| Crystal | System | Method | Remark | Frozen-geometry removal energy E_rem of neutral HfF₅ [eV] |
|---|---|---|---|---|
| initially bare monoclinic HfO2(-111), then modified (O replaced by 2 F: 10.7 per nm²) | recoil ejection of HfF5 from the surface, kick along the outward normal to the group HfF5 as a whole with ligands that it shared with its neighbours, which has 2 Hf-F and 3 F-Hf bonds to the surface and whose Hf lies 1.89 Å below the highest atom, 1.31 nm² cell at 0 K | r2SCAN meta-GGA | not checked against measurements | 13.90 |